First-principles data

| compound | symmetry | theory | calculated band gap [eV] |
|---|---|---|---|
| Zn3BeCa2P4 | C2/m, #12 | evGW0 | 1.8 |